Simulation summary

Task: estimate the PET-OMAD-S (machine-learned potential) result for niccolite (NiAs).
Answer: shear modulus (Hill average) 42.75 GPa, Young's modulus (Hill average) 116.6 GPa, elastic constant C11 190.1 GPa, elastic constant C12 126.0 GPa, elastic constant C13 110.9 GPa and elastic constant C33 211.5 GPa

Q: What does DFT-LDA give for ScAgSn (F-43m)?
A: The energy of formation is -0.54 eV/atom.

Task: estimate the r2SCAN meta-GGA result for AgCuAl2 (P3m1).
Answer: resistivity times mean free path, ρλ (along c) 12.64 10⁻¹⁶ Ω m²

Q: What does DFT (PBEsol) give for In2AlP3 (I-4m2)?
A: The elastic constant C13 is 57.31 GPa, the elastic constant C33 is 101.9 GPa, the elastic constant C44 is 47.16 GPa, the Poisson's ratio (Hill average) is 0.289, the Vickers hardness (empirical estimate) is 5.422 GPa and the longitudinal speed of sound in a polycrystal is 5.433 km/s.

Q: What does PET-OMat-S (machine-learned potential) give for BeZnS2 (P-4m2)?
A: The bulk modulus is 80 GPa.

Task: estimate the DFT (PBEsol) result for half-Heusler ScNiSb (F-43m).
Answer: bulk modulus 115 GPa

Q: What does DFT (PBEsol) give for Nb2Mo (P-3m1)?
A: The density is 9.368 g/cm³, the mean distance to the nearest neighbour is 2.764 Å, the lattice constant a is 4.511 Å, the lattice constant c is 2.835 Å and the mean distance from the Nb site to its 8 nearest neighbours is 2.789 Å.

Q: What does DFT (PBE) give for Nb2Zr2CN (P4mm)?
A: The density of states within about 0.2 eV of the Fermi level is 0.664 states/eV per atom.

Task: estimate the PET-OMAD-S (machine-learned potential) result for RhAl3 (Pm-3m).
Answer: longitudinal speed of sound in a polycrystal 6.161 km/s, transverse speed of sound in a polycrystal 3.066 km/s and elastic Debye temperature 422.7 K

Q: What does r2SCAN meta-GGA give for Hf2ZrC2N (P-3m1)?
A: The energy of formation is -1.43 eV/atom.

Task: estimate the DFT (PBEsol) result for TiIr3 (I4/mmm).
Answer: phonon-limited resistivity at 300 K 20.3 μΩ cm

Q: What does PET-MAD-S 1.6 (machine-learned potential) give for LiBC (P63/mmc) (under 3 GPa pressure)?
A: The lowest optical phonon at the zone centre (negative if imaginary) is 179.8 cm⁻¹, the mean lattice thermal conductivity at 300 K is 83.25 W/(m K), the lattice thermal conductivity across the c axis at 300 K is 115.0 W/(m K), the lattice thermal conductivity along the c axis at 300 K is 19.66 W/(m K) and the mean lattice thermal conductivity at 300 K with a single isotope of each element is 95.75 W/(m K).

Task: estimate the WC result for NiAs-type NiSb (under 20 GPa pressure).
Answer: density of states within about 0.2 eV of the Fermi level 0.399 states/eV per atom and mean Fermi velocity 7.138 10⁵ m/s

Task: estimate the LAK result for B2 ScAg (Pm-3m).
Answer: density of states within about 0.2 eV of the Fermi level 0.732 states/eV per atom and mean Fermi velocity 5.363 10⁵ m/s

Task: estimate the DFT (PBEsol) result for AlB2N3 (I-4m2) (-0.5% biaxial strain in the (100) plane).
Answer: mean electron mass 0.42 m_e

Task: estimate the HSE06@PBE result for Na2O (Fm-3m) (at 5 GPa).
Answer: calculated smallest direct gap 3.866 eV

Task: estimate the r2SCAN meta-GGA result for VNbCS (R3m) (remark: without LO-TO splitting).
Answer: top optical phonon 652 cm-1

Q: What does DFT (PBE) give for rock-salt YS (Fm-3m) (+2% uniaxial strain along [110])?
A: The density of states within about 0.2 eV of the Fermi level is 0.457 states/eV per atom, the mean Fermi velocity is 8.573 10⁵ m/s, the Drude plasma energy (mean over directions) is 6.674 eV, the resistivity times mean free path, ρλ (mean over directions) is 10.29 10⁻¹⁶ Ω m², the energy relative to the unstrained cell is 1.644 meV/atom and the uniaxial stress, positive in tension is 1.426 GPa.

Task: estimate the DFT (PBEsol) result for D022 VAl3 (-0.8% uniaxial deformation along [110]).
Answer: mean transverse strain 0.091 %

Task: estimate the WC result for ordered K2Te0.5Se0.5 (P4/mmm) (remark: doubtful: it includes the strain energy of another functional's geometry).
Answer: energy of mixing from K2Te and K2Se in the Fm-3m structure 7.872 meV/atom

Task: estimate the PBEsol+D3(BJ) result for SrMg2Sb2 (P-3m1) (fixed SrMg2Bi2 cell).
Answer: calculated band gap 0.93 eV

Q: What does DFT (PBEsol) give for OsO2 (P42/mnm)?
A: The lattice constant a is 4.454 Å, the lattice constant c is 3.181 Å, the density is 11.69 g/cm³, the mean distance to the nearest neighbour is 1.945 Å, the shortest distance from Os to its first shell of neighbours is 1.945 Å and the longest distance from Os to its first shell of neighbours is 1.995 Å.
In experiments on OsO2 (P42/mnm), a = 4.51, c = 3.19 Å (tetragonal) and the density is 11.44 g/cm³ (rutile, X-ray density).

Task: estimate the TPSS result for CuIr (P4/mmm).
Answer: calculated band gap 0.00 eV

Q: What does DFT (PBEsol) give for ordered Mg2Sn0.5Ge0.5 (P4/mmm)?
A: The shear modulus (Hill average) is 33.30 GPa, the Young's modulus (Hill average) is 81.09 GPa, the highest zone-centre vibration of the computed cell is 310.2 cm⁻¹, the energy of mixing from Mg2Ge and Mg2Sn in the Fm-3m structure is 14.90 meV/atom, the Poisson's ratio (Hill average) is 0.217 and the longitudinal speed of sound in a polycrystal is 5.202 km/s.